Simulation summary

Crystal  Space group  System  Theory  Remark  ΔE$_{f}$ [eV]
AlInO3  R3c  neutral Al vacancy, 40-atom cell, from the pure elements  PBE+D3(BJ)  doubtful: it includes the strain energy of another functional's geometry  12.34
tetragonal NaAlSi  P4/nmm  V$_{\mathrm{Si}}^{×}$, under +0.75% of biaxial strain in the (001) plane, 24-atom cell, from the pure elements  SCAN  doubtful: it includes the strain energy of another functional's geometry  1.42
MgZnSe2  P3m1  neutral Se vacancy (next to 1 Mg and 3 Zn), 36-atom cell, from the pure elements  PET-OMat-S+D3(BJ) (machine-learned potential)  -  3.81
W2MoS4Se2  -  neutral Se-on-W antisite (next to 4 S and 2 Se) in a sheet, 27-atom cell, from the pure elements  PW91  doubtful: it includes the strain energy of another functional's geometry  6.13
trigonal WMoN$_{2}$  P3m1  V$_{\mathrm{Mo}}^{×}$, 36-atom cell, from the pure elements  PBEsol  doubtful  2.05
triclinic PtPd$_{5}$GeSi$_{2}$  P1  Ge$_{\mathrm{Pd}}^{×}$ (site 5 of 5), 27-atom cell, from the pure elements  PET-MAD-S 1.6 (machine-learned potential)  -  1.84
SnGeO2  P4/nmm  neutral Sn vacancy, 32-atom cell, from the pure elements  rev-vdW-DF2  -  3.15
trigonal Na$_{2}$LiF$_{3}$  P$\bar{3}$m1  V$_{\mathrm{Li}}^{×}$, 24-atom cell, from the pure elements  SevenNet-0 (machine-learned potential)  -  6.14
orthorhombic Al$_{2}$SeS  Pmn2$_{1}$  V$_{\mathrm{Al}}^{×}$ (next to 1 Al and 3 S), 32-atom cell, from the pure elements  TPSS  doubtful: it includes the strain energy of another functional's geometry  3.06
β-Li$_{3}$VO$_{4}$  -  v$_{\mathrm{O}}^{×}$ (site 3 of 3), 32-atom cell, from the pure elements  PBE  -  5.51
monoclinic Al$_{12}$P$_{9}$Sb$_{2}$As  Cm  P$_{\mathrm{Al}}^{×}$ (site 8 of 8), 24-atom cell, from the pure elements  r²SCAN  -  3.41
monoclinic In$_{4}$GaP$_{5}$  Cm  Ga$_{\mathrm{i}}^{×}$, 30-atom cell, from the pure elements  LDA  doubtful: it includes the strain energy of another functional's geometry  2.27